{"compound": "P212121 BaSiO3(001) on F-43m ZnS(110)", "method": "r²SCAN+rVV10 with HSE06 band edges", "valence band step from ZnS to BaSiO₃ [eV]": -1.94, "conduction band step from ZnS to BaSiO₃ [eV]": 1.11}
{"compound": "R-3 MnTiO3(01-12) on P41212 MgAs4(100)", "method": "r²SCAN+rVV10 with HSE06 band edges", "valence band step from MgAs₄ to MnTiO₃ [eV]": -1.75, "conduction band step from MgAs₄ to MnTiO₃ [eV]": 0.201}
{"compound": "SrIn₂P₂(0001)/GeS(001) stack", "method": "r²SCAN+rVV10 with HSE06 band edges", "valence band step from GeS to SrIn₂P₂ [eV]": 0.435, "conduction band step from GeS to SrIn₂P₂ [eV]": -0.251}
{"compound": "ZnTe(110)/cubic CdS(110) stack", "method": "r²SCAN+rVV10 with HSE06 band edges", "valence band step from CdS to ZnTe [eV]": 1.29, "conduction band step from CdS to ZnTe [eV]": 1.21}
{"compound": "Na₃As(0001)/CaZn₂As₂(0001) stack, lattice match 2", "method": "r²SCAN+rVV10 with HSE06 band edges", "valence band step from CaZn₂As₂ to Na₃As [eV]": -0.310, "conduction band step from CaZn₂As₂ to Na₃As [eV]": -0.807}
{"compound": "GdInO₃(112̄0)/CuGaS₂(101) stack", "method": "r²SCAN+rVV10 with HSE06 band edges", "remark": "4f levels left out", "valence band step from CuGaS₂ to GdInO₃ [eV]": -2.16, "conduction band step from CuGaS₂ to GdInO₃ [eV]": -0.803}
{"compound": "BaSb₂O₆(112̄0)/cubic CdS(100) stack", "method": "r²SCAN+rVV10 with HSE06 band edges", "valence band step from CdS to BaSb₂O₆ [eV]": -1.80, "conduction band step from CdS to BaSb₂O₆ [eV]": 0.954}
{"compound": "Pbam Bi2Al4O9(100) on F-43m LiAlGe(110)", "method": "r²SCAN+rVV10 with HSE06 band edges", "valence band step from LiAlGe to Bi₂Al₄O₉ [eV]": -2.70, "conduction band step from LiAlGe to Bi₂Al₄O₉ [eV]": 0.839}
{"compound": "Pca21 HfO2(100) on P21/c TaON(100)", "method": "r²SCAN+rVV10 with HSE06 band edges", "valence band step from TaON to HfO₂ [eV]": -1.39, "conduction band step from TaON to HfO₂ [eV]": 1.57}
{"compound": "AlInP₂(001) [zincblende (100)]/Cu₂ZnSnS₄(001) stack, lattice match 2", "method": "r²SCAN+rVV10 with HSE06 band edges", "valence band step from Cu₂ZnSnS₄ to AlInP₂ [eV]": -0.204, "conduction band step from Cu₂ZnSnS₄ to AlInP₂ [eV]": 0.653}
{"compound": "Si₃Ge(112) [diamond structure (110)]/Ga₂AsP(112) [zincblende (110)] stack", "method": "r²SCAN+rVV10 with HSE06 band edges", "valence band step from Ga₂AsP to Si₃Ge [eV]": 0.256, "conduction band step from Ga₂AsP to Si₃Ge [eV]": -0.679}
{"compound": "CaS(100)/BeO(112̄0) stack", "method": "r²SCAN+rVV10 with HSE06 band edges", "valence band step from BeO to CaS [eV]": 3.07, "conduction band step from BeO to CaS [eV]": -3.13}
{"compound": "CsS(101)/BaBiO₃(111) stack", "method": "r²SCAN+rVV10 with HSE06 band edges", "valence band step from BaBiO₃ to CsS [eV]": -0.0192, "conduction band step from BaBiO₃ to CsS [eV]": 2.10}
{"compound": "MgWO₄(010)/CuInS₂(101) stack", "method": "r²SCAN+rVV10 with HSE06 band edges", "valence band step from CuInS₂ to MgWO₄ [eV]": -2.32, "conduction band step from CuInS₂ to MgWO₄ [eV]": 1.31}
{"compound": "P41212 SiO2(001) on R-3m CaCN2(01-12)", "method": "r²SCAN+rVV10 with HSE06 band edges", "valence band step from CaCN₂ to SiO₂ [eV]": -2.35, "conduction band step from CaCN₂ to SiO₂ [eV]": 0.352}
{"compound": "Fm-3m MgO(100) on I4/mmm Sr2ZnN2(001)", "method": "r²SCAN+rVV10 with HSE06 band edges", "valence band step from Sr₂ZnN₂ to MgO [eV]": -3.27, "conduction band step from Sr₂ZnN₂ to MgO [eV]": 1.80}